Computed values

TASK predicts that an O vacancy with added NH near the interface of amorphous Al2O3 on ZnO(11-20) (0.5 Å into the amorphous Al2O3 from interface 1) (remark: one site in one model; one charge is only metastable; the glass itself may hold the carrier; the passivant doesn't stay bonded at the defect; the same calculation in HSE06 missed its lab check) has a defect transition level (+1/0) above E$_{V}$ of ZnO of -0.12 eV.